When C11b AlCr2 (I4/mmm, #139) (under biaxial strain of -1.6% in the (110) plane) is calculated with GGA-PBEsol, the lowest optical phonon at the zone centre (negative if imaginary) is 231.4 cm⁻¹.